reaction Cu(hfac)* + H* → Cu* + Hhfac* on Al/Cu-terminated θ-CuAl2(101), Hhfac: hexafluoroacetylacetone (enol), hfac: hexafluoroacetylacetonate by RPBE//rev-vdW-DF2 (remark: this method puts whole depositions too far uphill) -> reaction energy E_rxn, non-interacting separate adsorbates 0.32 eV
bare anatase TiO2(001), etch step HBr(g) → Br (on 1 Ti) + H (on 1 O), with the surface's Ti-O parted (HBr splitting its H-Br bond, starting over Ti and O), 1.28 nm² cell by HSE06-D3(BJ)//r²SCAN+rVV10 (remark: not checked against measurements; the surface is metastable, as it has a lower form) -> reaction energy ΔEr from the isolated reactants to the product -2.50 eV
elementary step CH₂CH* → CH₂C* + H* on the Al/Cu-terminated η2-CuAl(001) surface, with cell axes ordered b < c < a by optB88-vdW//rev-vdW-DF2 (remark: not checked against measurements) -> reaction energy E_rxn, non-interacting separate adsorbates 0.55 eV
amorphous SiC:H with a hydrogen content of 42 at.% (simulation cell Si₄₀C₄₄H₆₀), reaction Si-Si + H2S → Si-SH + H-Si of one molecule with one Si-Si bond, at one 2.39 Å bond picked for a low product, with the attacked Si bonded to 2 C and 2 Si, and the leaving Si to 1 H, 2 C and 1 Si at angles of 98°, 116° and 116° to the bond by r²SCAN+rVV10 (remark: this method missed its lab check on reaction energies; the glass is a bond-switching model) -> overall reaction energy from the free gas molecule and guest-free glass to the product (negative if downhill) -0.03 eV
dissociation step *Hf(NH₂)F → *HfF + *NH₂ on the (100) facet of HfN terminated by both Hf and N by optB88-vdW//rev-vdW-DF2 (remark: this method puts whole depositions too far uphill) -> reaction energy E_rxn, non-interacting separate adsorbates 1.41 eV
CH₃OH(ads) → CH₃O(ads) + H(ads) on Mo(321) at a N(CH₃)₂ precoverage of 3.6 nm⁻², 1.11 nm² cell by rev-vdW-DF2 (remark: not checked against measurements) -> reaction energy E_rxn, non-interacting separate adsorbates -1.82 eV
the reaction TaH(NH3)Cp2* → Ta(NH3)Cp2* + H* on N-terminated ε-TaN(10-11) by rev-vdW-DF2 (remark: this method puts whole depositions too far uphill; an adsorbate's ring lies on the surface, and has nearly left its metal) -> reaction energy E_rxn, non-interacting separate adsorbates -0.90 eV
*CH₂OH → *CHOH + *H on Ni₂Al₃(101̄1) (Al-terminated) by RPBE//rev-vdW-DF2 (remark: not checked against measurements) -> reaction energy E_rxn, non-interacting separate adsorbates 0.45 eV
decomposition of surface-bound SiF₂ to surface-bound SiF and fluorine adatom on Ir(100) by optB88-vdW//rev-vdW-DF2 (remark: not checked against measurements) -> reaction energy E_rxn, non-interacting separate adsorbates 0.40 eV
Rh(100): cyclo[CCCH₂CHCCHCHCH]* → cyclo[CCCHCHCCHCHCH]* + H* by r²SCAN+rVV10//rev-vdW-DF2 (remark: not checked against measurements) -> reaction energy E_rxn, non-interacting separate adsorbates -0.01 eV
reaction ScCp2* → Sc(cyclo[CCHCHCHCH])(Cp)* + H* on Sc/Si-terminated ScSi(010) (axes c < a < b) by RPBE//rev-vdW-DF2 (remark: this method puts whole depositions too far uphill) -> reaction energy E_rxn, non-interacting separate adsorbates -0.19 eV
β-Si₃N₄(0001) with 6.0 × 10¹⁴ NH₂/cm² and 6.0 × 10¹⁴ NH/cm², etch step (*N)GeF3 + HF(g) → *NH + GeF4(g) (HF breaking the last Ge-N back bond; once the site has reacted with 2 HF; Ge in place of the reacting Si atom; the site also has a dative bond to *NH; the site also has a dative bond to *NH2), 1.50 nm² cell by r²SCAN+rVV10 (remark: not checked against measurements; other bonds change too; the reference surface relaxed to a lower form) -> E_rxn (non-interacting products minus non-interacting reactants) 0.68 eV
the reaction Al(acac)(CH3)* → Al(acac)* + CH3* on Al-terminated NiAl(100), acac: acetylacetonate by optB88-vdW//rev-vdW-DF2 (remark: this method puts whole depositions too far uphill) -> reaction energy E_rxn, non-interacting separate adsorbates 0.60 eV
Al(CH₃)₂* dissociation to Al(CH₃)* and CH₃* on Al–Rh-terminated RhAl(110) with an adlayer of 9.9 Al atoms nm⁻², 1.01 nm² cell by r²SCAN+rVV10//rev-vdW-DF2 (remark: this method puts whole depositions too far uphill) -> reaction energy E_rxn, non-interacting separate adsorbates -1.06 eV
a-SiCN:H with 21 at.% H (modeled as Si₄₆N₃₂C₂₆H₂₈), reaction Si-C + H2 → Si-H + H-C of one molecule with one Si-C bond, at one 1.91 Å bond picked as typical, with the attacked Si bonded to 2 N and 2 C, and the leaving C to 1 H and 3 Si at angles of 97°, 112° and 127° to the bond by r²SCAN on r²SCAN+rVV10 geometries (remark: the same calculation in r2SCAN+rVV10 missed its lab check on reaction energies; the glass is a bond-switching model; this glass's gap and easiest reactions may be those of defects) -> overall reaction energy from the free gas molecule and guest-free glass to the product (negative if downhill) 1.79 eV
surface dissociation step SiHOCH(CH₃)₂* + * → SiOCH(CH₃)₂* + H* on Si/Ti-terminated Ti₅Si₃(0001) by optB88-vdW//rev-vdW-DF2 (remark: not checked against measurements; the program warned about an electronic state) -> reaction energy E_rxn, non-interacting separate adsorbates -0.56 eV